First-principles data

We ran scalar-relativistic CCSD(T) on a neutral Se atom interacting with a neutral Pd atom in vacuum (state: lowest found, energy reference: free atoms) (remark: not checked against measurements) and found that its V(r = 0.45 Å) is 3240.0 eV, its V(r = 0.5 Å) is 2300.9 eV, its V(r = 0.6 Å) is 1247.0 eV, its V(r = 0.7 Å) is 735.8 eV, its V(r = 0.8 Å) is 453.7 eV and its V(r = 0.9 Å) is 283.5 eV. We ran scalar-relativistic CCSD(T) on a neutral Cl atom interacting with a neutral Os atom in vacuum (state: lowest found, energy reference: free atoms) (remark: not checked against measurements; lacks spin-orbit coupling, which matters here) and found that its V(r = 1.6 Å) is 4.579 eV, its V(r = 1.8 Å) is -0.997 eV and its V(r = 2 Å) is -2.833 eV. When a neutral Cl atom interacting with a neutral Ir atom in vacuum (state: lowest found, energy reference: free atoms) is calculated with scalar-relativistic MP2 (remark: not checked against measurements), the V(r = 0.9 Å) is 213.9 eV. We ran scalar-relativistic MP2 on a neutral F atom interacting with a neutral Xe atom in vacuum (state: lowest found, energy reference: free atoms) (remark: not checked against measurements) and found that its V(r = 1.8 Å) is 1.082 eV, its V(r = 2 Å) is 0.147 eV and its V(r = 2.2 Å) is 0.102 eV. We ran scalar-relativistic CCSD(T) on a neutral Ni atom interacting with a neutral Ru atom in vacuum (state: lowest found, energy reference: free atoms) (remark: not checked against measurements) and found that its V(r = 0.7 Å) is 550.4 eV, its V(r = 1.1 Å) is 66.76 eV, its V(r = 1.4 Å) is 13.23 eV, its V(r = 1.5 Å) is 7.178 eV, its V(r = 1.6 Å) is 3.493 eV and its V(r = 1.8 Å) is -0.673 eV. We ran scalar-relativistic MP2 on a neutral K atom interacting with a neutral Lu atom in vacuum (state: lowest found, energy reference: free atoms) (remark: not checked against measurements) and found that its V(r = 2.8 Å) is 0.948 eV, its V(r = 3 Å) is 0.574 eV and its V(r = 3.25 Å) is 0.258 eV. We ran scalar-relativistic CCSD(T) on a neutral Ar atom interacting with a neutral Ni atom in vacuum (state: lowest found, energy reference: free atoms) (remark: not checked against measurements) and found that its V(r = 0.5 Å) is 968.4 eV, its V(r = 0.6 Å) is 528.5 eV, its V(r = 0.7 Å) is 288.0 eV, its V(r = 0.8 Å) is 165.3 eV, its V(r = 0.9 Å) is 100.1 eV and its V(r = 1 Å) is 63.23 eV. We ran scalar-relativistic ωB97M-V on a neutral P atom interacting with a neutral Zn atom in vacuum (state: lowest found, energy reference: free atoms) (remark: not checked against measurements) and found that its V(r = 1.1 Å) is 41.48 eV, its V(r = 1.2 Å) is 27.36 eV, its V(r = 1.3 Å) is 17.96 eV, its V(r = 1.4 Å) is 11.59 eV, its V(r = 1.5 Å) is 7.273 eV and its V(r = 1.6 Å) is 4.382 eV. We ran scalar-relativistic PBE0 on an isolated Be⁰–Be⁰ atom pair (state: lowest found, energy reference: free atoms) (remark: not checked against measurements) and found that its V(r = 1.2 Å) is 6.247 eV, its V(r = 1.3 Å) is 4.457 eV, its V(r = 1.4 Å) is 3.198 eV, its V(r = 1.5 Å) is 2.090 eV, its V(r = 1.6 Å) is 1.278 eV and its V(r = 1.8 Å) is 0.426 eV. We ran scalar-relativistic PBE0 on a neutral B atom interacting with a neutral Y atom in vacuum (state: lowest found, energy reference: free atoms) (remark: not checked against measurements) and found that its V(r = 0.4 Å) is 838.3 eV, its V(r = 0.45 Å) is 607.8 eV, its V(r = 0.5 Å) is 451.2 eV, its V(r = 0.6 Å) is 264.6 eV, its V(r = 0.7 Å) is 162.9 eV and its V(r = 0.8 Å) is 100.9 eV. We ran scalar-relativistic MP2 on a neutral Mo atom interacting with a neutral I atom in vacuum (state: lowest found, energy reference: free atoms) (remark: not checked against measurements) and found that its V(r = 2.4 Å) is -2.658 eV. We ran scalar-relativistic PBE0 on an isolated pair of neutral Y and Mo atoms (lowest electronic state found, relative to the separate atoms) (remark: not checked against measurements) and found that its V(r = 1.3 Å) is 45.82 eV, its V(r = 1.4 Å) is 27.57 eV, its V(r = 1.5 Å) is 15.97 eV, its V(r = 1.6 Å) is 8.741 eV, its V(r = 1.8 Å) is 1.687 eV and its V(r = 2 Å) is -0.753 eV. When a neutral He atom interacting with a neutral Te atom in vacuum (state: lowest found, energy reference: free atoms) is calculated with scalar-relativistic LDA (remark: not checked against measurements), the V(r = 1.4 Å) is 3.288 eV, the V(r = 1.5 Å) is 2.197 eV, the V(r = 1.6 Å) is 1.558 eV, the V(r = 1.8 Å) is 1.002 eV, the V(r = 2 Å) is 0.853 eV and the V(r = 2.2 Å) is 0.407 eV. We ran scalar-relativistic MP2 on a neutral Mo atom interacting with a neutral Sb atom in vacuum (state: lowest found, energy reference: free atoms) (remark: not checked against measurements; less sure, as one determinant describes the pair poorly) and found that its V(r = 1.6 Å) is 21.19 eV. When a neutral Na atom interacting with a neutral Ta atom in vacuum (state: lowest found, energy reference: free atoms) is calculated with scalar-relativistic PBE0 (remark: not checked against measurements; lacks spin-orbit coupling, which matters here), the V(r = 2.6 Å) is -0.477 eV. When a neutral Cl atom interacting with a neutral Pd atom in vacuum (state: lowest found, energy reference: free atoms) is calculated with scalar-relativistic PBE0 (remark: not checked against measurements), the V(r = 0.6 Å) is 814.0 eV, the V(r = 0.7 Å) is 492.3 eV, the V(r = 0.8 Å) is 292.5 eV, the V(r = 0.9 Å) is 173.9 eV, the V(r = 1 Å) is 105.6 eV and the V(r = 1.1 Å) is 65.61 eV. We ran scalar-relativistic MP2 on a neutral C atom interacting with a neutral Rb atom in vacuum (state: lowest found, energy reference: free atoms) (remark: not checked against measurements) and found that its V(r = 1.5 Å) is 5.090 eV, its V(r = 1.6 Å) is 3.411 eV, its V(r = 1.8 Å) is 1.428 eV, its V(r = 2 Å) is -0.371 eV and its V(r = 2.2 Å) is -1.454 eV. When a neutral B atom interacting with a neutral Ta atom in vacuum (state: lowest found, energy reference: free atoms) is calculated with scalar-relativistic ωB97M-V (remark: not checked against measurements; lacks spin-orbit coupling, which matters here), the V(r = 0.7 Å) is 186.5 eV, the V(r = 0.8 Å) is 110.0 eV, the V(r = 0.9 Å) is 65.21 eV, the V(r = 1 Å) is 39.00 eV, the V(r = 1.1 Å) is 23.32 eV and the V(r = 1.2 Å) is 13.63 eV. We ran scalar-relativistic r2SCAN on a neutral Cu atom interacting with a neutral Y atom in vacuum (state: lowest found, energy reference: free atoms) (remark: not checked against measurements) and found that its V(r = 2 Å) is -0.485 eV and its V(r = 2.2 Å) is -1.588 eV. We ran scalar-relativistic ωB97M-V on an isolated pair of neutral Na and Cr atoms (lowest electronic state found, relative to the separate atoms) (remark: not checked against measurements) and found that its V(r = 1 Å) is 56.86 eV, its V(r = 1.1 Å) is 37.16 eV, its V(r = 1.2 Å) is 24.46 eV, its V(r = 1.3 Å) is 15.96 eV, its V(r = 1.4 Å) is 10.55 eV and its V(r = 1.5 Å) is 7.061 eV. When a neutral Co atom interacting with a neutral Zn atom in vacuum (state: lowest found, energy reference: free atoms) is calculated with scalar-relativistic PBE0 (remark: not checked against measurements), the V(r = 0.6 Å) is 664.5 eV, the V(r = 0.7 Å) is 389.6 eV, the V(r = 0.8 Å) is 238.1 eV, the V(r = 0.9 Å) is 145.2 eV, the V(r = 1 Å) is 89.08 eV and the V(r = 1.1 Å) is 55.61 eV. We ran scalar-relativistic Hartree-Fock on a neutral S atom interacting with a neutral Ba atom in vacuum (state: lowest found, energy reference: free atoms) (remark: not checked against measurements) and found that its V(r = 2 Å) is 1.454 eV and its V(r = 2.2 Å) is -1.133 eV. We ran scalar-relativistic PBE0 on an isolated pair of neutral V and Ni atoms (lowest electronic state found, relative to the separate atoms) (remark: not checked against measurements) and found that its V(r = 0.5 Å) is 1098.4 eV, its V(r = 0.6 Å) is 559.2 eV, its V(r = 0.7 Å) is 304.5 eV, its V(r = 0.8 Å) is 175.8 eV, its V(r = 0.9 Å) is 104.0 eV and its V(r = 1 Å) is 61.20 eV. We ran scalar-relativistic CCSD(T) on an isolated pair of neutral Ca and Cs atoms (lowest electronic state found, relative to the separate atoms) (remark: not checked against measurements) and found that its V(r = 0.4 Å) is 3437.2 eV, its V(r = 0.45 Å) is 2510.4 eV, its V(r = 0.5 Å) is 1875.1 eV, its V(r = 0.6 Å) is 1065.3 eV, its V(r = 0.7 Å) is 644.9 eV and its V(r = 0.8 Å) is 418.9 eV.